Ag2Al6AsP3Te4 (space group Fmm2) by r2SCAN → mean atomic volume 26 A^3/atom
rhombohedral KBiSSe(11-20) slab (space group R3m), 6.2 Å film by r2SCAN → surface energy per unit area 0.5 J/m²
orthorhombic YLuNi<sub>2</sub>In<sub>4</sub> (space group Amm2) by PBEsol → mean density of states in a window of roughly ±0.4 eV centred on E<sub>F</sub> 0.453 states/eV per atom, Hill shear modulus 45.36 GPa, E<sub>VRH</sub> 117.2 GPa, maximum phonon frequency at Γ (simulation cell) 205.6 cm-1, mixing enthalpy with respect to Cmcm YNiIn<sub>2</sub> and Cmcm LuNiIn<sub>2</sub> 0.294 meV/atom, VRH Poisson's ratio 0.292
tetragonal AgCuZn<sub>2</sub>(100) slab (space group I-4m2), 7.4 Å film by r2SCAN → calculated band gap 0.0 eV